The vacancy-Mg pair (v_As–Mg_Ga) in zinc-blende gallium monoarsenide (charge +1, spin 1/2, about C3v symmetry, nucleus: As with 4 Ga at 2.45 to 2.46 Å, 6.03 Å from the atom with the most spin, mean of 6 alike) was studied in r2SCAN on HSE06 geometries (remark: this charge is never the stable one; not fully relaxed; the isotropic part lacks core polarization; in a test radical the isotropic part was over 25% off the all-electron value), where its isotropic ⁷⁵As hyperfine coupling a equals 15.4 MHz and its axial ⁷⁵As hyperfine coupling b (A∥ = a + 2b) equals 1.44 MHz.
Within LAK on r2SCAN geometries, a Ga atom (bonded to 4 O; 2.94 Å from the defect) at interstitial H (charge -1; as H on metal; nearest metals Ga at 1.6 Å, Ga at 2.0 Å, Ga at 2.7 Å, Ga at 2.9 Å and Ga at 2.9 Å) in amorphous Ga₂O₃ (remark: such values missed their lab check; a learned potential made the glass; usually not the lowest form at this charge) is found to have a quadrupole coupling C_Q of ⁷¹Ga of -11.3 MHz.
Within r2SCAN on HSE06 geometries, the Sc-C pair (Sc_Hf–C_O) in monoclinic hafnium(IV) oxide (charge 0, spin 1/2, on the O site with 3 Hf at a mean 2.08 Å, about C1 symmetry, nucleus: O with 1 C at 1.39 Å, 1 Sc at 2.11 Å and 2 Hf at 2.23 to 2.73 Å, 1.39 Å from the atom with the most spin) is found to have a quadrupole coupling eQVzz/h of ¹⁷O of -8.04 MHz and a net spin on the atom (in its Voronoi cell) of 0.109 electrons.
Within LAK on r2SCAN geometries, an O atom (bonded to 3 In; 2.69 Å from the defect) at an O vacancy (charge 0; the missing O was bonded to 3 In and 1 Ga; nearest metals Ga at 1.6 Å, In at 1.8 Å, In at 2.6 Å, In at 2.7 Å and Ga at 3.2 Å) in amorphous In-Ga-Zn oxide (In:Ga:Zn = 1:4:1) (remark: such values missed their lab check; a learned potential made the glass) is found to have a quadrupole coupling C_Q of ¹⁷O of 4.21 MHz.
Mg on Al's site next to Si on Al's site in θ-Al2O3 (C2/m) (charge +1, spin 1/2, on the Al site with 4 O at a mean 1.77 Å and the Al site with 6 O at a mean 1.93 Å, about C1 symmetry, nucleus: Al with 4 O at 1.73 to 1.83 Å, 1.83 Å from the atom with the most spin) was studied in HSE (remark: HSE06, which gave the structure, may spread the hole too far; the isotropic part lacks core polarization), where its principal ²⁷Al hyperfine value (smallest in size) equals -20.3 MHz, its principal ²⁷Al hyperfine value (middle in size) equals -23.9 MHz and its principal ²⁷Al hyperfine value (largest in size) equals -24.1 MHz.
Within rev-vdW-DF2, AlCl-covered Al/Ru-terminated RuAl(110) (lateral cell area: 1.01 nm²) (remark: lies above a mixture of thinner and denser layers in rev-vdW-DF2) is found to have a work function (2.0 per nm²) of 5.62 eV, a mean Bader charge per adsorbate (2.0 per nm²) of 0.95 e, a work function (3.9 per nm²) of 5.94 eV, a mean Bader charge per adsorbate (3.9 per nm²) of 1.01 e, a work function (5.9 per nm²) of 5.41 eV and a mean Bader charge per adsorbate (5.9 per nm²) of 0.95 e.
Within PBEsol on HSE06 geometries, the vacancy-N pair (v_Ge–N_Ge) in alpha-germanium (at the measured lattice, charge 0, spin 1/2, about Cs symmetry, nucleus: Ge with 4 Ge at 2.45 to 2.46 Å, 4.13 Å from the atom with the most spin) (remark: probably depends on the cell's size; sensitive to the k-mesh) is found to have a net spin on the atom (in its Voronoi cell) of 0.030 electrons.
a C dangling bond (backed by three Si) near the interface of Al2O3 on 4H-SiC(0001) (0.9 Å into the 4H-SiC from interface 2, the C face, (000-1), of 4H-SiC against Al2O3, total charge 0, reaction: C-H → bare C + H on a nearby anion) was studied in HSE06 + transition-state theory with a kT/h prefactor (remark: one path at one site in one model; a higher saddle may be missing; this method missed its lab check), where its log10 of the zero-point-corrected forward rate per second (at 125 °C) equals -36.6, its log10 of the zero-point-corrected forward rate per second (at 400 °C) equals -16.1, its log10 of the zero-point-corrected reverse rate per second (at 125 °C) equals 2.4 and its log10 of the zero-point-corrected reverse rate per second (at 400 °C) equals 6.9.
Within ωB97M-V/C-PCM//B3LYP-D4, the HF₂⁻-mediated aqueous cleavage, with NH₄⁺, of the Si-Si bond of Si(OH)₂-Si on a cage edge, in a ten-atom silicon cluster model capped with H mimicking a (100) face (associative mechanism, 3 additional explicit waters, preformed etchant complex at 1 mol/L) (remark: this method missed its lab check) is found to have a Gibbs energy of the reactant complex relative to the separated reactants (25 °C) of 9.0 kJ/mol, a Gibbs energy of the first transition state relative to the separated reactants (Si-F forms, 25 °C) of 57.8 kJ/mol, a Gibbs energy of the first intermediate relative to the separated reactants (adduct, 25 °C) of 41.8 kJ/mol, a Gibbs energy of the second transition state relative to the separated reactants (Si-Si breaks, 25 °C) of 42.9 kJ/mol, a Gibbs energy of the second intermediate relative to the separated reactants (with the bond broken and a new group on the center, 25 °C) of 31.6 kJ/mol and a Gibbs energy of the third transition state relative to the separated reactants (3 H transfers, 25 °C) of 39.1 kJ/mol.
tetragonal (P42/nmc) Hf0.5Zr0.5O2 with Sc on 3.12% of the cation sites and F on 1.56% of the anion sites (stress-free, one quasi-random Zr16Hf15ScO63F cell) was studied in r2SCAN+rVV10, where its density equals 8.121 g/cm³ and its effective polar phonon frequency equals 168 cm-1.
Within ωB97M-V//ωB97X-D3(BJ), the reaction Cu(acac) + CH₃CH₂I → Cu(C₂H₅)(acac)I in the gas phase (acac: acetylacetonate) (remark: this method missed its lab check on activation energies; backside and radical paths weren't searched) is found to have an activation enthalpy at 298 K (from separated reactants, singlet path) of -22.5 kJ/mol.
the third transition state in the aqueous cleavage of the Si-N bond of Si(NH2)2-NH in the ring Si(NH2)2NH(SiH2NH)3 (a cluster model of silicon nitride) by F⁻ (3 further explicit waters, etchant at 1 mol/L, associative path; at this point: Si-N breaks) was studied in ωB97M-V/SMD//B3LYP-D4, where its Si-N Wiberg bond order (bond to the leaving group) equals 0.16, its intrinsic atomic orbital charge on the central Si equals 1.80 e and its intrinsic atomic orbital charge on the leaving N equals -1.01 e.
Within optB86b-vdW, a bilayer of α-In2Se3-type Al2Se3 (fourfold side down) sliding from AbBcA BcCaB to AbBcA CaAbC stacking (stacking order: bottom → top, anions: uppercase) (remark: not checked against measurements) is found to have a lattice constant (fixed at the lone layer's) of 3.761 Å.
La on W's site in W (Im-3m) was studied in r²SCAN, where its Bader charge of La equals 0.39 e, its magnetic moment of La equals 0 μB, its relaxation volume equals 7.8 Å³ and its shortest La-W distance equals 2.79 Å.
Within transition-state theory on HSE06-D3(BJ)//r2SCAN+rVV10 with a ωB97M-V cluster correction, the reaction O-SiH2Me* + NH3 → O-SiHMe(NH2)* + H2 (co-reactant's ligand exchange; following O-H* + SiH3Me → O-SiH2Me* + H2; the grafted Si is bonded to one O of the surface) on α-cristobalite SiO2(101) with 4.9 single silanols per nm² (1.63 nm² cell) (remark: r2SCAN+rVV10 missed its lab check on barriers; a higher saddle may lie on the way) is found to have a log10 of the rate of crossing the barrier in s⁻¹ (from the gas at 1 Torr, per free site, 100 °C) of -10.1, a log10 of the rate of crossing the barrier in s⁻¹ (from the gas at 1 Torr, per free site, 200 °C) of -7.9, a log10 of the rate of crossing the barrier in s⁻¹ (from the gas at 1 Torr, per free site, 300 °C) of -6.5, a log10 of the rate of crossing the barrier in s⁻¹ (from the gas at 1 Torr, per free site, 400 °C) of -5.5, a log10 of the rate constant of crossing the barrier in s⁻¹ (from the adsorbed state, 100 °C) of -8.3 and a log10 of the rate constant of crossing the barrier in s⁻¹ (from the adsorbed state, 200 °C) of -4.4.
Within r²SCAN, Sr,Nb co-doped antipolar orthorhombic Pbca ZrO₂ with 6.25% Sr and 12.5% Nb on the cation sites (0 GPa, Zr₂₆Nb₄Sr₂O₆₄ quasirandom supercell, single configuration) (remark: not checked against measurements) is found to have an energy relative to the polar Pca21 phase of -4.9 meV per formula unit.
Within r²SCAN, an O atom (bonded to 1 In and 2 Ga; 2.82 Å from the defect) at an O vacancy (charge +2; the missing O was bonded to 1 In, 1 Ga and 1 Zn; nearest metals Ga at 1.9 Å, Zn at 2.1 Å, In at 3.0 Å, In at 3.1 Å and In at 3.4 Å) in amorphous In-Ga-Zn oxide (In:Ga:Zn = 1:2:1) (remark: such values missed their lab check; a learned potential made the glass; the structure isn't a minimum in HSE06; includes a lasting rearrangement of the glass) is found to have a quadrupole coupling C_Q of ¹⁷O of 5.84 MHz and a field-gradient asymmetry η of 0.50.
Within r²SCAN, an O atom (bonded to 3 In and 1 Ga at 1.99 to 2.30 Å) in non-crystalline In–Ga–Zn oxide with [In]:[Ga]:[Zn] = 5:1:3 (sample 6, generated by quenching, no defect introduced) (remark: such values missed their lab check; a learned potential made the glass) is found to have a quadrupole coupling C_Q of ¹⁷O of -1.14 MHz and a field-gradient asymmetry η of 0.52.
Within RPBE//rev-vdW-DF2, the dissociation of adsorbed SiH₃Cl into adsorbed SiH₂Cl and H on the Si-terminated C54-TiSi₂(111) surface precovered with 1.7 C₆H₆/nm² (lateral cell area: 1.82 nm²) is found to have a reverse activation barrier from the separately adsorbed products of 0.63 eV and an energy of the transition state relative to the gas-phase reactant of 0.37 eV.
a ferroelectric Pca2_1 Hf₀.₅Zr₀.₅O₂(001) film sandwiched between Ta-terminated TaN(111) electrodes under short-circuit conditions (8 cation planes thick, ordered alloy, rock-salt TaN strained to fit the film, abrupt single-domain model, polarization counted from cubic fluorite, with 1 O added for each outermost cation at its top interface, at the bottom electrode) was studied in RPBE on r2SCAN+rVV10 geometries (remark: the same calculation in r2SCAN+rVV10 missed its lab check; an electrode reconstructed; includes any change in the interface's bonding), where its change in the electron barrier on polarization switching (pointing away from the electrode minus toward it) equals -0.73 eV.
the reaction Ru(acac)2(CO)2* → Ru(acac)2(CO)* + CO* on Ru/Si-terminated CsCl-type RuSi(110) (acac: acetylacetonate) was studied in RPBE//rev-vdW-DF2 (remark: this method puts whole depositions too far uphill), where its reaction energy (each species adsorbed separately) equals -1.51 eV.
the first transition state in the aqueous cleavage of the Si-O bond of SiF3-OZr(OH)3 (a cluster model of a silicate of Zr) by acid hydrolysis with H3O⁺ (3 further explicit waters, etchant at 1 mol/L, associative path; at this point: Si-O forms and H transfer) was studied in ωB97M-V/SMD//B3LYP-D4, where its Si-O Wiberg bond order (bond to the leaving group) equals 0.77, its intrinsic atomic orbital charge on the central Si equals 2.01 e, its intrinsic atomic orbital charge on the leaving O equals -0.96 e and its Si-O Wiberg bond order (forming bond) equals 0.43.
one He atom on free-standing graphene with a trivacancy was studied in transition-state theory on rev-vdW-DF2 on r2SCAN+rVV10 geometries (remark: not checked against measurements; assumes that the spin changes freely; rough, by a factor of ten or more; no tunnelling), where its log10 of the rate of crossing the barrier through the sheet in s⁻¹ (per opening, from the gas at 1 bar, 25 °C) equals -19.2 and its log10 of the rate of crossing the barrier through the sheet in s⁻¹ (per opening, from the gas at 1 bar, 400 °C) equals -4.7.
Pca2₁ HfO₂ with Ba on 3.12% and Ta on 6.25% of the cation sites (fully relaxed, one Hf₂₉Ta₂BaO₆₄ SQS, uniform switching through the tetragonal P4_2/nmc structure) was studied in r2SCAN+rVV10 (remark: this method missed its lab check; real films switch at far lower fields), where its intrinsic coercive field from the path's steepest slope (forward) equals 15.0 MV/cm and its intrinsic coercive field from the path's steepest slope (backward) equals 15.5 MV/cm.
The O-Hf pair (Oᵢ–Hf_Zr) in m-zirconium(IV) oxide (charge +1, spin 1/2, about C1 symmetry, nucleus: O with 3 Zr at 2.07 to 2.15 Å and 1 O at 2.23 Å, 2.23 Å from the atom with the most spin) was studied in PBEsol on HSE06 geometries (remark: this charge is never the stable one), where its isotropic ¹⁷O hyperfine coupling a equals -20.0 MHz, its axial ¹⁷O hyperfine coupling b (A∥ = a + 2b) equals -30.1 MHz, its quadrupole coupling eQVzz/h of ¹⁷O equals -2.14 MHz and its net spin on the atom (in its Voronoi cell) equals 0.191 electrons.
Within RPBE//rev-vdW-DF2, NO adsorbed on Ru(0001) precovered with hexafluoroacetylacetonate at 1.3 per nm² (1.59 nm² cell, hfac: hexafluoroacetylacetonate) (remark: the same calculation in rev-vdW-DF2 missed its lab check on clean surfaces) is found to have an adsorption energy (negative if bound) of -2.21 eV.
Within RPBE-D3//r2SCAN+rVV10, GaMe3 adsorbed on AlN(0001), with OH on three in four of the top Al atoms and H2O on the rest (coverage 1.00 per nm², intact) (remark: not checked against measurements; the slab has an unscreened polarization field; the surface is metastable, as it has a lower form; a bond of the surface opens) is found to have an adsorption energy (negative if bound) of -0.56 eV.
the reaction Rh(cod)(Cp)* → Rh(cod)* + (Cp)* on Rh(111) precovered with 7.6 O per nm² (1.57 nm² cell, cod: 1,5-cyclooctadiene) was studied in r2SCAN+rVV10//rev-vdW-DF2 (remark: the same calculation in rev-vdW-DF2 missed its lab check on clean surfaces' barriers; the layer has a lower arrangement that the search missed; the energy of spin polarization is rev-vdW-DF2's; the search may have missed a lower arrangement of the layer; the path may rise further; any barrier to entering the layer is left out; only an estimate, as no saddle converged; the slab's lower magnetic state isn't used), where its energy of the transition state relative to the gas-phase reactant equals -0.61 eV.
An O atom (bonded to 2 In and 2 Zn; 3.77 Å from the defect) at interstitial H (charge +1; as a hydroxyl; nearest metals Zn at 2.3 Å, Zn at 2.5 Å, Zn at 2.5 Å, Zn at 2.6 Å and Ga at 2.8 Å) in non-crystalline In–Ga–Zn oxide with [In]:[Ga]:[Zn] = 2:1:3 was studied in LAK on r2SCAN geometries (remark: such values missed their lab check; a learned potential made the glass), where its quadrupole coupling C_Q of ¹⁷O equals 3.28 MHz.
Within r²SCAN, Rh on Hf's site in HfZrO4 (Pc) (net spin 1 μB at charge -2 and 0 μB at charge -3, in a metastable form at charge -2) (remark: the host also self-traps holes; such energies were too low in their lab check) is found to have a vertical emission energy if radiative (hole capture at charge -3) of 1.70 eV and a vertical photoionization energy (hole release from charge -2) of 3.93 eV.
Pd on Zn's site in wurtzite ZnO (P63mc) (in its lowest form at each charge) was studied in r²SCAN (remark: not checked against measurements), where its transition level above valence band (+1/0) equals 0.53 eV, its pressure coefficient of the transition level's height above the valence band (+1/0) equals -13 meV/GPa and its pressure coefficient of the transition level's depth below the conduction band (+1/0) equals 23 meV/GPa.
Within r2SCAN+rVV10, Pca2₁ ZrO₂ with La on 6.25% and Nb on 6.25% of the cation sites (Zr₂₈La₂Nb₂O₆₄ SQS (one configuration), (001) film strained biaxially by +2%, collective polarization reversal with role reversal of polar and spacer layers) (remark: not checked against measurements; the path passes a structure below both polar states) is found to have a switching barrier of 11.1 meV per formula unit.